Computed values

1. gaseous SnMe3(SiCl3), name: trimethyl(trichlorosilyl)tin: binary-encounter-Bethe (BEB) theory on G0W0 levels//ωB97X-D3(BJ) (remark: not checked against measurements) total ionization cross section at an incident electron energy of 10 eV 0.0444 Å², total ionization cross section at an incident electron energy of 12 eV 0.849 Å², total ionization cross section at an incident electron energy of 15 eV 3.95 Å², total ionization cross section at an incident electron energy of 20 eV 10.8 Å², total ionization cross section at an incident electron energy of 30 eV 19.7 Å², total ionization cross section at an incident electron energy of 50 eV 26.2 Å²
2. amorphous phase of Ti72Al18N10, melt-quenched: r2SCAN on PBEsol geometries (remark: one sample is partly crystalline; a learned potential made the glass) DOS at E_F 0.93 states/(eV atom)
3. bilayer of GaSe-type In2SeTe (Se-In-In-Te from the bottom) on GaSe-type In2SeTe (Te-In-In-Se from the bottom) in AbbA AccA stacking, sites lettered from the bottom, anions in capitals: HSE06-D3(BJ) on r2SCAN+rVV10 geometries (remark: not checked against measurements; sensitive to the layer spacing, which this method didn't relax) energy vs. the AbbA BaaB stacking 152.99 meV per unit cell
4. bare Si(001) slab with the (2×1) reconstruction, band of the Ge-H stretch of GeH2 bonded to C and Si (the higher in wavenumber of 2 such; one mode per cell) at the reacting site after the step GeH3CH3(g) → GeH2CH3* + H* (at the two atoms of one dimer (bare Si and bare Si)), 2.4 nm² cell: GGA-PBEsol (remark: not checked against measurements; the product may have lower forms) surface-normal component of the infrared intensity per cell 24 km/mol
5. SiH4 adsorbed on Si-terminated tetragonal MoSi2(112) precovered with 16.9 F per nm², 1.24 nm² cell: rev-vdW-DF2 (remark: the surface itself rearranges; the layer has a lower arrangement that the search missed; may include a further rebuilding of the surface) q_Bader(ads) 0.03 e, adsorption-induced work function change -0.10 eV, largest harmonic frequency of the adsorbed species 2192 1/cm
6. 3C-gallium monophosphide, point defect H_i, net spin 0 μB at charge +1 and 1 μB at charge 0, in a metastable form at charge 0: HISS (remark: one charge is never the lowest (negative U); such values missed their lab check) PL FWHM (0 K, electron capture, initial charge +1) 0.11 eV, photoluminescence linewidth at 0 K for recombination of a valence-band hole with the defect in charge state 0 0.28 eV
7. cobalt interstitial in amorphous ZrSiO4, charge +1, Fermi level at mid-gap, mean over cells' lowest sites: DD-PBE0 on r2SCAN geometries (remark: not checked against measurements; a learned potential made the glass) insertion energy relative to an isolated Co atom -3.32 eV
8. boron monoarsenide (F-43m, No. 216), under a constant hydrostatic tension of 2 GPa, in tension along [100], other stresses relaxed, stress and strain counted from the hydrostatic state: RPBE σ_true at 15% tensile strain 30.6 GPa, σ_true at 17.5% tensile strain 34.3 GPa, σ_true at 20% tensile strain 37.3 GPa, σ_true at 22.5% tensile strain 39.5 GPa, σ_true at 25% tensile strain 41.0 GPa, σ_true at 27.5% tensile strain 41.9 GPa
9. ordered AlSb0.5As0.5 (P-4m2, No. 115), point defect La_Al, an ordered alloy: r2SCAN+rVV10 Bader charge of the La atom in charge state 0 1.57 e
10. interstitial carbon near the 4H-SiC(11-20)/SiO2 interface, 1.3 Å into the amorphous SiO2 from interface 2, bonded to 1 C + 1 H + 1 O + 1 Si at charge +2, bonded to 1 O + 2 Si at charge -2: HSE (remark: one site in one model; the defect moves or rebonds away from this site) integrated spin density in charge state 0 0.00 μ_B, nearest-neighbor distance of the C atom, to H, charge state 0 1.071 angstrom, atomic charge of C in the intrinsic atomic orbital basis, charge state 0 -0.46 e
11. monoclinic zirconium(IV) oxide, nearest-neighbor Sc_Zr–Sc_Zr pair, charge -1, spin 1/2, about C1 symmetry, nucleus: O with 3 Zr at 2.05 to 2.20 Å, 2.72 Å from the atom with the most spin: HSE (remark: this charge is never the stable one) N_p↑ − N_p↓ in the atom's PAW sphere 0.042 electrons
12. LaF3 (0001) surface, ligand transfer F* + AlCl3 → Cl* + AlFCl2, which hands Cl to a top La atom (originally bonded to 9 F), 1.33 nm² cell: RPBE//r2SCAN+rVV10 (remark: r2SCAN+rVV10 missed its lab check on barriers; a higher saddle may lie on the way; a lower path may exist) forward activation barrier starting from the adsorbed reactant 1.02 eV, transition state energy with respect to the separated reactants -0.03 eV, backward barrier from the adsorbed product state 1.60 eV, maximum energy climb along the path through desorption, from any state to a later one 1.48 eV